DFT results

compound & case & method & shortest Ti-O distance to the leaving ligand in the reactant [Å] & longest Ti-O bond length to the leaving ligand in the reactant [Å] & total Mayer-Wiberg bond order to the leaving ligand & q_Bader(LG), reactant (LG = leaving group) [e] & vertical bond dissociation energy, electronic energy only [kJ/mol] \\
\hline
the gas-phase reaction Ti(NMe2)3(acac) → Ti(NMe2)3 + acac & acac: acetylacetonato & PBE0-D3(BJ) & 2.045 & 2.104 & 0.76 & -0.74 & 547 \\